[harmonic transition-state theory on optB88-vdW//rev-vdW-DF2] the reaction NH3* + O* → NH2* + OH* on Ru(0001) precovered with 11.8 O per nm², 1.02 nm² cell (remark: the same calculation in rev-vdW-DF2 missed its lab check on clean surfaces' barriers): base-10 logarithm of the per-site forward rate constant in s⁻¹ at 200 °C and unit coverages = -6.4, base-10 logarithm of the per-site forward rate constant in s⁻¹ at 300 °C and unit coverages = -3.1, base-10 logarithm of the per-site forward rate constant in s⁻¹ at 400 °C and unit coverages = -0.7, log10 of the reverse rate constant in s⁻¹ at 300 °C, per site at unit coverages = 5.2
[harmonic transition-state theory on RPBE//rev-vdW-DF2] the reaction NH2NH* → NH2* + NH* on Mo(111): 200 °C forward rate constant, log10(k/s⁻¹) = 10.5, 300 °C forward rate constant, log10(k/s⁻¹) = 11.0, 400 °C forward rate constant, log10(k/s⁻¹) = 11.4, log10 of the reverse rate constant in s⁻¹ at 300 °C, per site at unit coverages = -6.0